First-principles data

formula & case & functional & remark & change in ionisation energy from the bare film (from the bulk band edge, mean of both faces) [eV] \\
\hline
unsupported 6-cation-layer HfO2 (100) slab cleaved from the antipolar Pbca phase & indexed in a 10.0 × 5.2 × 5.0 Å basis, double-sided replacement of oxygen with NH, 2 per side per 26 Å² cell & HSE06 on r2SCAN+rVV10 geometries & not checked against measurements; the bare film is only metastable; sensitive to the arrangement of H & -1.71 \\